Calculated properties

Calculations on the scandium–vacancy complex (Sc_Zr–V_O) in monoclinic ZrO₂ (S = 1/2 center of charge 0 and roughly C1 symmetry, on the O site coordinated by 3 Zr at 2.09 Å on average) with DD-PBE0 on HSE06 geometries yield a net spin on all the O atoms of 0.30 electrons, a net spin on all the Sc atoms of 0.12 electrons and a net spin on all the Zr atoms of 0.57 electrons.
With HSE, we obtain for Pd on Ti's site in rutile TiO2 (space group P42/mnm) (charge +2, spin 1, about Cs symmetry) (remark: a lower, rearranged state exists) a net spin on all the O atoms of 1.97 electrons, a net spin on all the Pd atoms of 0.13 electrons and a net spin on all the Ti atoms of -0.10 electrons.